Simulation summary

r²SCAN run on AlN, pair made of beryllium substituting for aluminum and scandium substituting for aluminum (Be_Al–Sc_Al), charge -1, atom: Be with 4 N at 1.78 to 1.92 Å, part of the defect finished: Bader charge of Be (ground state) = 1.70 e